Calculated properties

1. D022 TaPt3 (I4/mmm): AM05 formation energy per atom -0.7 eV per atom
2. ScRuZn2 (I4/mmm, tetragonal): OFR2 (remark: doubtful: it includes the strain energy of another functional's geometry) formation energy per atom -0.4 eV per atom
3. RhNi2Co3 (P4/mmm): r2SCAN+rVV10 formation energy per atom 0.0 eV per atom
4. SnC3Si6 (Cm, monoclinic): HSE formation energy per atom 0.4 eV per atom
5. K2Rb2SeSO6 (P3m1, trigonal): SevenNet-0 (machine-learned potential) formation energy per atom -1.6 eV per atom
6. Ti2Mo3WC3 (P3m1): r²SCAN formation energy per atom -0.4 eV per atom
7. ScMo2Al4 (I4/mmm, tetragonal): MS2 formation energy per atom -0.4 eV per atom
8. IrSF (P3m1): HSE (remark: doubtful: it includes the strain energy of another functional's geometry) formation energy per atom -0.9 eV per atom
9. TaZr2Si3C6 (P3m1, trigonal): GGA-PBEsol formation energy per atom 0.0 eV per atom
10. Li3InAl2Se6 (I-4, tetragonal): r2SCAN+D3(BJ) formation energy per atom -1.2 eV per atom
11. SrBaO2 (I41/amd, tetragonal): r²SCAN formation energy per atom -2.9 eV per atom
12. LiZrRuBi (F-43m): GGA-PBEsol formation energy per atom -0.4 eV per atom